DFT results

[PBEsol] RuRh4Al5 (P4/mmm) (remark: without LO-TO splitting): top zone-centre optical mode = 411 cm-1
[PBEsol] Nb4AuC2S (P-6m2) (remark: without LO-TO splitting): top zone-centre optical mode = 659 cm-1
[r2SCAN] EuCa2Zn2 (Cmmm) (remark: without LO-TO splitting): top zone-centre optical mode = 175 cm-1
[r2SCAN] Pt5Au (P4/mmm) (remark: without LO-TO splitting): top zone-centre optical mode = 182 cm-1
[PBEsol] W2IrPt (I4/mmm) (remark: without LO-TO splitting): top zone-centre optical mode = 198 cm-1
[r2SCAN] Nb3Co2In3 (P-62m) (remark: without LO-TO splitting): top zone-centre optical mode = 213 cm-1
[PBEsol] Ca2Ag3La (P4/mmm) (remark: without LO-TO splitting): top zone-centre optical mode = 170 cm-1
[PET-OMat-S (machine-learned potential)] Lu3S2 (R-3m) (remark: without LO-TO splitting): top zone-centre optical mode = 286 cm-1
[PET-OMat-S (machine-learned potential)] Pt6SnSb (Fm-3m) (remark: without LO-TO splitting): top zone-centre optical mode = 161 cm-1
[PBEsol] Ta2Li (P21/m) (remark: without LO-TO splitting): top zone-centre optical mode = 390 cm-1
[PET-MAD-S 1.6 (machine-learned potential)] Ba2LaAu (P4/mmm) (remark: without LO-TO splitting): top zone-centre optical mode = 87 cm-1
[r2SCAN] SnSi2Ge3 (Cm), +2% biaxial strain in the (001) plane, other dimensions held (remark: without LO-TO splitting): top zone-centre optical mode = 435 cm-1